Simulation summary

According to RPBE on r2SCAN geometries, vacancy-mediated Co diffusion in molybdenum phosphide (MoP) in P-6m2 (substitutional on the Mo site, paired with V_Mo) (remark: the same calculation in r2SCAN missed its lab check) has an Ea for diffusion at constant cv of 3.51 eV.